Simulation summary

ωB97M-V//ωB97X-D3(BJ) run on gas-phase dissociative ionization e⁻ + InH2(NEt2) → InH2⁺ + NEt2 + 2 e⁻ (remark: not checked against measurements) finished: thermodynamic threshold (T = 0 K) = 9.31 eV
PBE0-D3(BJ)//ωB97X-D3(BJ) run on gas-phase dissociative electron attachment e⁻ + Ru(CO)2(CNMe) → Ru(CO)2⁻ + CNMe, CNMe: methyl isocyanide (remark: not checked against measurements) finished: thermodynamic threshold (T = 0 K) = 0.59 eV
PBE0-D3(BJ)//ωB97X-D3(BJ) run on the gas-phase ion-pair formation e⁻ + RuCp(CO)2 → Ru(CO)2⁺ + Cp⁻ + e⁻ (remark: not checked against measurements) finished: thermodynamic threshold (T = 0 K) = 9.78 eV
ωB97M-V//ωB97X-D3(BJ) run on CF2⁺ + CF2 + 2e⁻ channel in electron ionization of gaseous C2F4, parent molecule: tetrafluoroethylene finished: thermodynamic threshold (T = 0 K) = 14.19 eV
B2GP-PLYP-D3(BJ)//ωB97X-D3(BJ) run on C2H4⁺ + InF3 + 2e⁻ fragmentation channel of gas-phase InF3(C2H4) under electron impact (remark: not checked against measurements) finished: thermodynamic threshold (T = 0 K) = 11.07 eV
ωB97M-V//ωB97X-D3(BJ) run on dissociation of an isolated MoF2(OH) molecule into MoF(OH) and F⁻ upon capture of a free electron (remark: not checked against measurements) finished: thermodynamic threshold (T = 0 K) = 2.18 eV
r²SCAN-D4//ωB97X-D3(BJ) run on dissociative (e,2e) reaction of gas-phase CFClI leading to neutral CClI and the F⁺ ion (remark: not checked against measurements) finished: thermodynamic threshold (T = 0 K) = 21.97 eV
r²SCAN-D4//ωB97X-D3(BJ) run on gas-phase ion-pair formation e⁻ + SiH3(tBu) → SiH3⁻ + tBu⁺ + e⁻ (remark: not checked against measurements) finished: thermodynamic threshold (T = 0 K) = 8.45 eV